{"compound": "cubic zinc telluride(110) surface", "system": "t_film = 4.3 Å", "method": "GGA-PBEsol", "average nearest-neighbour interatomic distance [Å]": 2.554, "film thickness measured between the outermost atomic centers [Å]": 2.605, "minimum distance between any two atoms [Å]": 2.554}
{"compound": "cubic FeAl (iron monoaluminide)", "space_group": "#221", "system": "(110) surface, t_film = 4.0 Å", "method": "GGA-PBEsol", "average nearest-neighbour interatomic distance [Å]": 2.524, "film thickness measured between the outermost atomic centers [Å]": 2.776, "minimum distance between any two atoms [Å]": 2.500}
{"compound": "ordered TaTe₁.₅S₀.₅", "system": "sheet", "method": "GGA-PBEsol", "average nearest-neighbour interatomic distance [Å]": 2.598, "vertical distance between the top and bottom atoms [Å]": 3.989, "lattice parameter along the a axis [Å]": 7.079, "lattice parameter b [Å]": 12.34, "mean separation ⟨d⟩ between sulfur and its 3 closest neighbors [Å]": 2.426, "mean separation ⟨d⟩ between tellurium and its 3 closest neighbors [Å]": 2.800}
{"compound": "tetragonal MoN (molybdenum mononitride)", "space_group": "#139", "system": "(110) surface, t_film = 8.0 Å", "method": "GGA-PBE", "average nearest-neighbour interatomic distance [Å]": 2.013, "film thickness measured between the outermost atomic centers [Å]": 6.238, "minimum distance between any two atoms [Å]": 1.969}
{"compound": "ordered Ti₀.₅Zr₀.₅", "system": "(100) film, thickness ≈ 8 Å, indexed as {11-20} in the underlying hexagonal cell, Ga substituted for the outermost Ti", "method": "GGA-PBEsol", "average nearest-neighbour interatomic distance [Å]": 2.843, "vertical distance between the top and bottom atoms [Å]": 5.983, "distance from a substituted site to the nearest host atom in the film [Å]": 2.764}
{"compound": "zinc-blende gallium monoarsenide(110) surface", "space_group": "#216", "system": "t_film = 10.2 Å", "method": "GGA-PBE", "average nearest-neighbour interatomic distance [Å]": 2.482, "film thickness measured between the outermost atomic centers [Å]": 8.627, "minimum distance between any two atoms [Å]": 2.464}
{"compound": "GaAlSe3", "space_group": "Cc", "system": "(010) surface, 10.3 Å film", "method": "GGA-PBE", "average nearest-neighbour interatomic distance [Å]": 2.388, "film thickness measured between the outermost atomic centers [Å]": 8.511, "minimum distance between any two atoms [Å]": 2.328}
{"compound": "tetragonal RuLaSi₃(100) surface", "space_group": "#107", "system": "t_film = 8.5 Å", "method": "GGA-PBE", "average nearest-neighbour interatomic distance [Å]": 2.526, "film thickness measured between the outermost atomic centers [Å]": 6.369, "minimum distance between any two atoms [Å]": 2.332}
{"compound": "orthorhombic CdNa(010) surface", "space_group": "#59", "system": "t_film = 10.5 Å", "method": "GGA-PBEsol", "average nearest-neighbour interatomic distance [Å]": 3.070, "film thickness measured between the outermost atomic centers [Å]": 9.450, "minimum distance between any two atoms [Å]": 2.994}
{"compound": "rhombohedral ordered CdS₀.₆Se₀.₂Te₀.₂(112̄0) surface", "space_group": "#160", "system": "t_film = 4.2 Å", "method": "GGA-PBEsol", "average nearest-neighbour interatomic distance [Å]": 2.506, "film thickness measured between the outermost atomic centers [Å]": 3.206, "minimum distance between any two atoms [Å]": 2.446}
{"compound": "orthorhombic Al₂LaCeSi₂(010) surface", "space_group": "#44", "system": "t_film = 8.5 Å", "method": "GGA-PBE", "average nearest-neighbour interatomic distance [Å]": 2.677, "film thickness measured between the outermost atomic centers [Å]": 6.992, "minimum distance between any two atoms [Å]": 2.423}
{"compound": "tetragonal ordered PbS₀.₅Se₀.₅(110) surface", "space_group": "#99", "system": "t_film = 12.3 Å", "method": "GGA-PBEsol", "average nearest-neighbour interatomic distance [Å]": 2.783, "film thickness measured between the outermost atomic centers [Å]": 8.952, "minimum distance between any two atoms [Å]": 2.705}